Simulation summary

Mn$_2$Ga$_2$Sn [P$\bar{3}$m1]; optPBE-vdW; density of states within about 0.2 eV of the Fermi energy 0.618 states/eV per atom; DOS spin polarization near E$_F$ -23.99 %; maximum local spin moment 2.348 μ_B
Ca$_2$PtAu [Amm2], neutral calcium-on-gold antisite, periodic cell with 24 atoms; LDA; density of states within about 0.4 eV of the Fermi energy 0.446 states/eV per atom
MoCu$_3$Te$_4$ [P$\bar{4}$3m], neutral copper interstitial, 32-atom host supercell, chemical potentials taken from the elemental phases; HSE (remark: doubtful: it includes the strain energy of another functional's geometry); ΔE$_f$ 0.65 eV
Zn$_4$Al [C2/m]; HSE; V/N 15.5 Å3/atom
PtTa2S4Se2, Cl substituting for Se in a sheet, 1 in 10; LDA (remark: doubtful: it includes the strain energy of another functional's geometry); ΔE$_{sub}$ -0.70 eV
LaPdGa2Al4 [P4/mmm]; PBEsol+SOC (remark: doubtful); density of states within about 0.4 eV of the Fermi energy 0.225 states/eV per atom
Sc$_4$Ge$_2$O [I4/mmm], silicon-on-germanium substitution, 1 of 10 replaced; GGA-PBEsol; density of states within about 0.4 eV of the Fermi energy 0.766 states/eV per atom
TaVN(11$\bar{2}$0) surface [P3m1], d$_{slab}$ = 4.5 Å; optPBE-vdW; calculated band gap 0.00 eV
MgRuAs [Pnma], tin-on-arsenic substitution, 1 of 8 replaced; HSE; density of states within about 0.4 eV of the Fermi energy 0.332 states/eV per atom
YAgPd$_6$O$_8$ [Pm$\bar{3}$], neutral palladium interstitial, periodic cell with 32 atoms; r²SCAN; maximum host-atom displacement 1.180 Å
NaAg2TlSe2 [P-3m1]; HISS+SOC; calculated lowest direct bandgap 0.932 eV
PdF4 [Cmce], sheet, 3 layers; r2SCAN+D3(BJ)-ATM; cleaving energy 0.26 J m⁻²
Hf$_2$Pt$_2$S$_3$Se$_5$ [Cm], 2D slab, 2 ML; sX-LDA; calculated band gap 0.77 eV
AuCrTe$_2$ [R$\bar{3}$m]; PBEsol+DMFT; largest local d moment surviving at long times in the paramagnet 3.408 μ_B; largest instantaneous d-shell magnetic moment 3.611 μ_B
In$_3$Bi$_3$Se$_8$ [R$\bar{3}$m], antimony-on-bismuth substitution, 1 of 6 replaced; LDA; density of states within about 0.4 eV of the Fermi energy 0.247 states/eV per atom
Ta$_5$NbRu$_6$ [C2/m], neutral ruthenium monovacancy (next to 2 Nb, 5 Ru and 6 Ta), periodic cell with 24 atoms; GGA-PBEsol; density of states within about 0.4 eV of the Fermi energy 0.697 states/eV per atom
Ag$_5$BiTe$_6$ [C2/m]; HSE; density of states within about 0.4 eV of the Fermi energy 0.481 states/eV per atom
Sc4C2SbTe [P-6m2], neutral Sb-on-Sc antisite (site 2 of 2), 32-atom cell; r²SCAN; mean radial displacement of the defect's first coordination shell (positive outward) 0.070 Å; maximum host-atom displacement 0.131 Å
MAX-phase Nb$_2$GaC, lithium-on-gallium substitution, 1 of 8 replaced; HSE; density of states within about 0.4 eV of the Fermi energy 0.325 states/eV per atom
Cu$_4$AlGa$_3$Se$_2$Te$_6$ [P1]; r²SCAN; average bond length from Al to its 4 closest atoms 2.596 Å
Fe5CoSi2 [P-4m2], Pt substituting for Co, 1 in 4; r²SCAN; lattice constant a 4.015 Å; unit-cell edge length c 5.577 Å; mean distance between the dopant and its 8 nearest neighbours 2.526 Å; ΔV/V (per-atom volumes) 2.133 %
Y$_3$RhPd$_2$Ga$_3$ [P$\bar{6}$2m]; optPBE-vdW; density of states within about 0.4 eV of the Fermi energy 0.696 states/eV per atom
Y$_3$GaO [Cmcm]; r²SCAN; lattice constant a 3.690 Å; lattice parameter b 12.26 Å; unit-cell edge length c 9.358 Å
MgZn2CdO4 [Pmmm]; SevenNet-0 (machine-learned potential); modulus of rigidity (Hill average) 57.14 GPa; polycrystalline Young's modulus (Hill) 153.7 GPa; highest Γ-point phonon frequency of the simulation cell 509.6 1/cm; Poisson's ratio ν$_H$ in the Hill approximation 0.345; longitudinal sound speed in the polycrystalline material 6.208 km s⁻¹; transverse sound velocity v$_t$ of the polycrystalline aggregate 3.019 km s⁻¹
CuBiSe$_2$ [Pnma], magnesium-on-copper substitution, 25% Mg substitution; r²SCAN; lattice constant a 6.580 Å; lattice parameter b 4.104 Å; unit-cell edge length c 15.27 Å; mean distance between the dopant and its 4 nearest neighbours 2.577 Å; ΔV/V (per-atom volumes) 2.577 %
PbPoMnO$_6$ [P312]; sX-LDA; calculated largest E$_g$ near the Fermi energy 0.575 eV; calculated highest occupied to lowest unoccupied eigenvalue gap 0.575 eV; maximum local spin moment 3.674 μ_B
Zr7TiSi4 [Amm2]; TM; density of states within about 0.4 eV of the Fermi energy 0.597 states/eV per atom
MAX-phase V$_2$GaC, mercury-on-gallium substitution, 1 of 8 replaced; r²SCAN; lattice constant a 2.929 Å; unit-cell edge length c 12.89 Å; mean distance between the dopant and its 12 nearest neighbours 2.852 Å; ΔV/V (per-atom volumes) 1.759 %
TaRhAl$_2$ [P4/mmm], tungsten-on-tantalum substitution, 1 of 8 replaced; HSE12; density of states within about 0.4 eV of the Fermi energy 0.227 states/eV per atom
Hg$_3$Zn$_5$S$_4$Te$_4$ [Pm]; HSE (remark: doubtful); calculated largest E$_g$ near the Fermi energy 0.330 eV
Mo$_2$SSe$_2$Te [C2/m], 2D slab, 1 layer thick; HSEsol; calculated lowest direct bandgap 2.002 eV
Na4Zn2TiSnS2Se6 [Cm]; HSE; average bond length from Sn to its 4 closest atoms 2.499 Å; average bond length from Ti to its 4 closest atoms 2.357 Å